DFT results

1. MoW in P4/nmm, neutral W-site vacancy (V_{W}) (site 1 of 2), 32-atom cell, W-rich: N12 (remark: doubtful: it includes the strain energy of another functional's geometry) defect formation energy 3.58 eV
2. In2W3O12 in Pbcn: r²SCAN+D3(BJ) energy of formation -2.16 eV per atom
3. Ga2AgLiS4 in I-4, Ag-site Au (Au_{Ag}), 1 in 4: SOGGA computed widest gap near the Fermi level 1.672 eV, computed gap between filled and empty levels 1.672 eV
4. OsCoF6(11-20) slab in R-3, 13.0 Å film: HSE06 computed band gap 1.54 eV
5. Au2Y(001) slab in I4/mmm, 17.9 Å film: HSEsol density of states within about 0.2 eV of the Fermi level 0.439 states/eV per atom
6. Cu4AgCa2As3 in P-4m2, neutral Cu on the As site (Cu_{As}) (4-fold site), 30-atom cell: r²SCAN+D4 density of states within about 0.4 eV of the Fermi level 0.279 states/eV per atom
7. Co (cobalt metal) in P6/mmm, (0001) slab, 5.6 Å film: MEAM (force field) surface energy 1.89 J/m² [measured: Co (Fm-3m): mean surface energy = 2.282 J/m² (high temperature, near melting point)]
8. A15 W3Si in Pm-3n, Al substituting for Si, 1 in 8: HSE12s density of states within about 0.4 eV of the Fermi level 0.358 states/eV per atom
9. Cu4Ni3(100) slab in C2/m, 10.8 Å film: PBEsol net moment 0.12 μB per atom
10. Zr3FeN in Cmcm, Co substituting for Fe, 1 in 6: GAM density of states within about 0.4 eV of the Fermi level 0.831 states/eV per atom, spin polarisation near the Fermi level -17.00 %, net spin moment of the cell 5.908 μB
11. ZnS in Cm, Ge substituting for S (site 4 of 5), 1 in 20: r2SCAN (remark: doubtful) substitution energy 4.37 eV
12. In4GaP4As in Imm2, (100) surface, 4.1 Å film: PET-OMAD-S (machine-learned potential) surface energy 0.57 J/m²